First-principles data

formula & symmetry & system & theory & calculated band gap [eV] & experimental value \\
\hline
hexagonal zinc germanium dinitride (ZnGeN$_{2}$) & P6$_{3}$/mmc & - & GGA-PBEsol & 0.00 & ZnGeN2 (orthorhombic, Pna21): band gap 3.3 eV \\
tetragonal Rb$_{2}$MgI$_{4}$ & I4/mmm & lattice parameters set to Cs$_{2}$MgI$_{4}$ values & GGA-PBEsol & 2.57 & - \\
tetragonal TiIr$_{4}$Al$_{5}$ & P4/mmm & - & optB88-vdW & 0.00 & - \\
cubic VCoSi & F-43m & - & LDA & 0.50 & - \\
cubic CsRbNaAlH$_{6}$ & F-43m & - & r²SCAN & 2.79 & - \\
cubic potassium hexahydridosilicate (K$_{2}$SiH$_{6}$) & Fm-3m & - & LDA & 1.65 & - \\
monoclinic Au$_{2}$Ga$_{2}$Se$_{3}$S & Cm & - & r²SCAN & 1.55 & - \\
ScTiPt2 & Pmma & - & HSE & 0.00 & - \\